First-principles data

orthorhombic BiLaO3 in Pnma, #62
functional: MACE-MPA-0 (machine-learned potential)
shear modulus (Hill average): 31.51 GPa
Young's modulus (Hill average): 84.14 GPa
Poisson's ratio (Hill average): 0.335
longitudinal speed of sound in a polycrystal: 4.104 km/s
transverse speed of sound in a polycrystal: 2.043 km/s
elastic Debye temperature: 263.3 K

half-Heusler CoGeNb
functional: MACE-MPA-0 (machine-learned potential)
shear modulus (Hill average): 79.11 GPa
Young's modulus (Hill average): 208.9 GPa
elastic constant C11: 293.3 GPa
elastic constant C12: 144.6 GPa
elastic constant C44: 82.45 GPa
Poisson's ratio (Hill average): 0.321